Simulation summary

r2SCAN with spin–orbit coupling run on monoclinic CdSbAt (P2_1/m, No. 11) finished: valence spin splitting = 0.00 meV, valence spin splitting coefficient α = 0.00 eV Å, conduction spin splitting = 0.00 meV, conduction spin splitting coefficient α = 0.00 eV Å
r2SCAN+rVV10 run on BaGeP (P21/m) finished: states at the Fermi level per eV per atom of its element (Ba 5d) = 0.22, states at the Fermi level per eV per atom of its element (Ge 4s) = 0.057, states at the Fermi level per eV per atom of its element (Ge 4p) = 0.38, states at the Fermi level per eV per atom of its element (P 3p) = 0.51
r2SCAN meta-GGA run on tetragonal AuSn (I4/mmm, No. 139) (remark: elastically unstable) finished: density = 11.2 g/cm³ [experiment: AuSn (NiAs type, P63/mmc): density 11.6 g/cm³]
HSE06 hybrid DFT run on tetragonal CrRhTaO6 (P4_2nm, No. 102) finished: theoretical least direct gap = 0.75 eV
r2SCAN shifted to the HSE06 gap run on monoclinic GdAg2O4 (C2/c, No. 15) finished: refractive index at 589 nm (at 64° from a) = 2.06, refractive index at 589 nm (at 20° from c) = 2.52, refractive index at 589 nm (along b) = 2.96
r2SCAN+rVV10 shifted to the HSE06 gap run on KLaUS4 (Imma) finished: theoretical onset above band gap = 0.25 eV, onset of direct absorption at 10 per μm = 2.85 eV, direct absorption at 589 nm = 0.00 per μm, efficiency of an ideal solar cell 0.5 μm thick by direct absorption = 7.9 %
HSE06 hybrid DFT run on U(BH4)4 (Cmcm) finished: theoretical band gap = 3.05 eV
r2SCAN+rVV10 shifted to the HSE06 gap run on (C10H10N2I)(PF6) (C2/m) finished: refractive index at long wavelengths = 1.68, electronic permittivity = 2.81, refractive index at 589 nm = 1.72, birefringence at long wavelengths = 0.390, birefringence at 589 nm = 0.437, Abbe number = 25
r2SCAN meta-GGA run on cubic Cu15Ge4 (I-43d, No. 220) finished: states at the Fermi level = 0.19 per eV per atom
r2SCAN meta-GGA run on tetragonal Sc2RuAg (P4/mmm, No. 123) finished: wavelength (dip in reflectance) = 500 nm, reflectance (dip in reflectance) = 40 %
HSE06 hybrid DFT run on orthorhombic Na2CdTe2 (Ibam, No. 72) finished: theoretical band gap = 2.23 eV
r2SCAN meta-GGA run on CaRuSi3 (I4mm) finished: unscreened plasma energy of free electrons = 4.56 eV, least unscreened plasma energy over polarisations = 4.00 eV, lowest plasmon = 17.25 eV, plasmonic quality −ε1/ε2 at 633 nm = 0.52, sunlight absorbed by an opaque piece = 37 %, daylight through a 10 nm film = 28 %
r2SCAN meta-GGA run on Mg2RhPt (Fm-3m) finished: nearest neighbours (Mg–Pt) = 2.69 Å, nearest neighbours (Mg–Rh) = 2.69 Å
r2SCAN meta-GGA run on L12 TmPt3 finished: elastic constant (C11) = 285 GPa, elastic constant (C12) = 156 GPa, elastic constant (C44) = 101 GPa
r2SCAN meta-GGA run on monoclinic Ac2HgOsO8 (C2/m, No. 12) finished: electron effective mass = 1.50 m_e
r2SCAN meta-GGA run on monoclinic In8Ga3Bi2 (C2/m, No. 12) finished: reflectance (450 nm) = 82 %, reflectance (550 nm) = 82 %, reflectance (633 nm) = 82 %, reflectance (650 nm) = 82 %
r2SCAN+rVV10 run on Y6Bi5Te (C2/m) finished: permittivity at 633 nm (ε1) = 12, permittivity at 633 nm (ε2) = 12
r2SCAN+rVV10 run on triclinic C13H9N2O3ReS (P-1, No. 2) finished: electron mass (at 3° from b) = 2.2 m_e, electron mass (at 7° from the normal to the bc plane) = 9.9 m_e, electron mass (at 8° from the normal to the ab plane) = 34 m_e
r2SCAN meta-GGA run on Mg5NiZn4 (P4/mmm) finished: permittivity at 633 nm (ε1) = -25, permittivity at 633 nm (ε2) = 17
r2SCAN meta-GGA run on orthorhombic PdPt14Zn (Amm2, No. 38) finished: mean Bader basin volume (Pd) = 14.1 Å³, mean Bader basin volume (Pt) = 15.6 Å³, mean Bader basin volume (Zn) = 10.0 Å³
r2SCAN meta-GGA run on VRh3In2 (P4/mmm) finished: bulk over shear modulus = 2.72, longitudinal sound speed = 5.12 km/s, transverse sound speed = 2.55 km/s, mean sound speed = 2.86 km/s, Debye temperature = 341 K, minimum lattice thermal conductivity = 0.91 W/(m K)
r2SCAN meta-GGA run on tetragonal Ir2HfIn (I4/mmm, No. 139) finished: electrons per atom (filled shells, Ir 5d) = 8.0, band centre from the Fermi level (filled shells, Ir 5d) = -3.00 eV, electrons per atom (filled shells, Hf 5d) = 2.9, band centre from the Fermi level (filled shells, Hf 5d) = -3.43 eV, electrons per atom (filled shells, In 5s) = 1.1, band centre from the Fermi level (filled shells, In 5s) = -7.18 eV
r2SCAN meta-GGA run on tetragonal NiRh4In5 (P4/mmm, No. 123) finished: absorption of a small sphere in water (400 to 700 nm) = 20 μm²/μm³, absorption of a small sphere in water (700 to 1350 nm) = 7.7 μm²/μm³
r2SCAN meta-GGA run on orthorhombic LaZnGa2 (Cmcm, No. 63) finished: electrons per atom (filled shells, La 5d) = 2.4, band centre from the Fermi level (filled shells, La 5d) = -2.39 eV, electrons per atom (filled shells, La 4f) = 0.2, band centre from the Fermi level (filled shells, La 4f) = -1.57 eV, electrons per atom (filled shells, Zn 3d) = 9.9, band centre from the Fermi level (filled shells, Zn 3d) = -7.56 eV